{"formula": "SrMnSi2O6", "sg": "C2/c", "xc": "PBE+U", "volume [Å³/atom]": 13}